Formula; Case; Theory; Remark; ε(-1/-2) − E_VBM, 4H-SiC [eV]; ε(-2/-3) − E_VBM, 4H-SiC [eV]
Si vacancy with N in place of C beside it near the interface of SiO2 on the polar faces of 4H-SiC; interface 1 (SiO2 on the silicon face, (0001), of 4H-SiC), 3.2 Å into the 4H-SiC; TASK; "one site in one model; the same calculation in HSE06 missed its lab check"; 1.74; 2.44